Calculated properties

Task: estimate the DFT-r2SCAN result for rhombohedral Sb (+2% (0001) biaxial strain).
Answer: calculated energy gap 0.00 eV
When unstrained Sb (amorphous) is measured, the band gap is 0.1 eV.

Q: What does B3LYP give for half-Heusler NiSbY?
A: The calculated energy gap is 0.95 eV.

Task: estimate the HSE06@PBE result for zinc blende AsGa (at p = 2 GPa).
Answer: calculated energy gap 1.50 eV
Experimentally, AsGa (zincblende, F-43m) at ambient pressure has a band gap of 1.4 eV.

Task: estimate the DFT (LDA) result for C2NbSi (P-4m2, No. 115).
Answer: calculated energy gap 0.00 eV